First-principles data

BaPdGa (space group P21/c), constrained to the CaPdGa lattice | DFT-HSE06 | density of states N(E) averaged over approximately EF ± 0.4 eV: 0.424 states/eV per atom
Hf2Sn3Se10 (space group C2/m), biaxially strained by -0.75% in the (001) plane | r2SCAN+D3(BJ) | density of states N(E) averaged over approximately EF ± 0.4 eV: 0.151 states/eV per atom | strain energy per atom: 0.833 meV per atom | average in-plane stress (tensile positive): -0.609 GPa
CoNi3Ge2 (space group P3m1) | DFT-r2SCAN | density of states N(E) averaged over approximately EF ± 0.4 eV: 0.662 states/eV per atom
Ta3ReS6Se2 (space group Imm2) | r2SCAN+D3(BJ) | density of states N(E) averaged over approximately EF ± 0.4 eV: 0.350 states/eV per atom